Computed values

## NH2/NH-terminated β-Si3N4(0001) (6.0 NH2 nm⁻², 6.0 NH nm⁻²), loss peak (mostly the N-H stretch of weakly hydrogen-bonded NH bonded to two Si) in the infrared difference spectrum (after less before, reacting groups only, field normal to the surface, 20 cm-1 line width) of the step Ru(chd)(CO)3 → Ru(chd)(CO)2* + CO (chd = 1,3-cyclohexadiene), supercell cross-section 1.5 nm²
r²SCAN+rVV10 results
remark: not checked against measurements; the product may have lower forms
IIR lost per cell (one line of equal height): 12 km/mol

## interfacial N dangling bond backed by three Ga, with H added, in Si3N4 on the polar faces of GaN, 1.1 Å inside GaN from interface 2, Si3N4/GaN on the (000-1) N face
HISS results
remark: one site in one model; shallow levels aren't counted; a lower structure may be missing
stable charge state q for EF anywhere in the GaN band gap: 0.00 e

## zinc-blende CdTe [F-43m, #216], Cl–Na defect pair (ClTe–NaCd), charge state 0
r²SCAN results
remark: such values missed their lab check, which had only other elements
Cd 3d core-electron binding energy shift ΔCEBE referenced to defect-free bulk (initial-state model, mean of 3 atoms at a distance of 3.4 Å from the defect centre): 0.25 eV
Te 3d core-electron binding energy shift ΔCEBE referenced to defect-free bulk (initial-state model, mean of 3 atoms at a distance of 3.9 Å from the defect centre): -0.45 eV
Te 3d core-electron binding energy shift ΔCEBE referenced to defect-free bulk (initial-state model, mean of 5 atoms at a distance of 4.7 Å from the defect centre): 0.09 eV
Te 3d core-electron binding energy shift ΔCEBE referenced to defect-free bulk (initial-state model, mean of 3 atoms at a distance of 5.4 Å from the defect centre): 0.12 eV
Cd 3d core-electron binding energy shift ΔCEBE referenced to defect-free bulk (initial-state model, mean of 2 atoms at a distance of 6.3 Å from the defect centre): -0.14 eV

## α-cristobalite SiO2(101) with 4.9 single silanols per nm², band of the bend of OH bonded to Si (mixed with the umbrella of CH3 bonded to Si; the higher in wavenumber of 2 such; one mode per cell) at the reacting site after the step O-H* + SiMe2(NMe2)2 → O-SiMe2(NMe2)* + HNMe2, 1.6 nm² cell
r²SCAN+rVV10 results
remark: such values missed their lab check in r2SCAN+rVV10; the product may have lower forms
band position (harmonic approximation): 1279 cm⁻¹

## Al(C2H5)3/Al-terminated Al3Ti(110) with an Ti precoverage of 17.9 nm⁻², cell cross-section 1.4 nm^2
rev-vdW-DF2 results
remark: this method missed its lab check on clean surfaces; the program warned about an electronic state; an adsorbed state may be short-lived; it may split as it lands
E_ads (negative if bound): -3.69 eV

## reaction NiCp(NO)(g) + 2 SiH4(g) → NiSi2(s) + 1/3 CpH(g) + 2/3 C2H2(g) + HCN(g) + CO(g) + 13/3 H2(g)
CCSD(T) with measured sublimation enthalpies and rev-vdW-DF2's formation energy of the solid results
enthalpy change of the reaction at 298 K: -0.90 eV

## sphalerite ZnTe, interstitial Mn atom (Mn_i), chemical potentials referenced to the elemental phases
r²SCAN+rVV10 with HSE06 band edges results
remark: a lower state may be missing; the guest may have taken a host atom's site; not checked against measurements
formation energy for EF in the middle of the band gap: 1.65 eV
thermodynamically stable charge state at EF = E_VBM + Eg/2: 1 e

## transition state 3 for Si-N bond scission of Si(OH)3-NHSiH3 (cluster model of Si3N4) by H2O in water, 4 further explicit waters, in pure water, associative path; at this point: 2 H transfers
B3LYP-D4/C-PCM results
Si–N(leaving group) distance: 1.981 Å
abs(ν_imag): 750 cm⁻¹

## free-standing 2H-WS2 monolayer with P at the W site
HSE06 results
remark: the spin is unsure; such sites, shapes and spins missed their lab check
total spin magnetisation (q = +1): 2 μ_B

## Pd diffusion along the coincidence interface of Cu(111) with Ru(0001), 13:12 surface unit cells, twist angle 16.1°, in-plane strain in Ru of -2.7% and -2.7%
r²SCAN results
remark: this method missed its lab check; an idealized interface
diffusion barrier of the Pd_CuV_Cu pair along [-101]: 0.84 eV
diffusion barrier of the Pd_CuV_Cu pair along [1-21]: 0.84 eV

## am-In2O3, O atom (bonded to 4 In; 3.00 Å from the defect) at interstitial H (charge +1; as a hydroxyl; nearest metals In at 2.4 Å, In at 2.7 Å, In at 2.8 Å, In at 2.9 Å and In at 3.7 Å)
r²SCAN results
remark: such values missed their lab check; a learned potential made the glass
¹⁷O quadrupolar coupling constant C_Q: 2.47 MHz
asymmetry parameter η of the electric field gradient tensor: 0.39

## N_O-H complex near the a-HfO2/a-InGaZn4O7 interface, at a depth of 6.7 Å in amorphous InGaZn4O7 from interface 1
TASK results
remark: one site in one model; shallow levels aren't counted; the passivant doesn't stay bonded at the defect; includes a wider rearrangement of the stack; a more oxidized form may be more stable; its depth differs with its charge
lowest-formation-energy charge state with the Fermi level at the valence band edge of amorphous InGaZn4O7: 6 e